Calculated properties

Q: What does r²SCAN give for Ba<sub>2</sub>SbTe in No. 14 (NM calculation)?
A: The volume is 42.7 Å³/atom.